Simulation summary

1. tetragonal BaLaTc2O5N in P4/mmm: hybrid DFT (HSE06) maximum on-site magnetic moment 1.37 μ_B, saturation magnetization 0.00 T
2. Cu2RuO5 in C2/c: DFT (r2SCAN) maximum on-site magnetic moment 0.92 μ_B, saturation magnetization 0.00 T, absolute value of the spin polarization at EF 0.00 %, energy by which FM order is favored over the best competing order -72 meV per magnetic atom
3. orthorhombic NbW3O8 in Imm2: r²SCAN+U maximum on-site magnetic moment 1.35 μ_B, saturation magnetization 0.00 T, energy by which FM order is favored over the best competing order -2 meV per magnetic atom
4. tetragonal MgMn2Ga in I4/mmm: DFT (r2SCAN) maximum on-site magnetic moment 3.84 μ_B, saturation magnetization 0.00 T, absolute value of the spin polarization at EF 0.00 %, energy by which FM order is favored over the best competing order -13 meV per magnetic atom